Simulation summary

Within HSE06-D3(BJ)//r2SCAN+rVV10, the reaction Hf(N2H4)* + 4 F* → Hf vacancy + HfF4(N2H4)(g) at a top Hf atom (originally bonded to 6 F; already out on the surface, 6.3 Å from its lattice site) on fluorinated monoclinic HfO2(-111) surface at a F coverage of 18.3 nm⁻² (restructured surface, 1.31 nm² supercell) (remark: not checked against measurements; the surface has many rebuilt forms, and lower ones may exist; the surface is metastable, as it has a lower form) is found to have a desorption energy of the etch product of 2.84 eV. The reaction AlCl3* → Al vacancy + AlCl3(g) at a top Al atom (originally bonded to 6 F) on (01-12) surface of α-AlF3 at its hexacoordinate site (1.92 nm² slab cell) was studied in rev-vdW-DF2//r2SCAN+rVV10 (remark: not checked against measurements; a state may be metastable), where its desorption energy of the etch product equals 3.16 eV.